First-principles data

Calculations on Mg on Ge's site in alpha-quartz GeO2 (P3121) (charge -1, spin 1/2, about C2 symmetry, nucleus: Ge with 4 O at 1.74 to 1.76 Å, 1.74 Å from the atom with the most spin, mean of 2 alike) with r²SCAN on HSE06 geometries yield a C_Q(⁷³Ge) of 19.8 MHz and a site spin magnetisation (Voronoi-cell integration) of -0.005 electrons.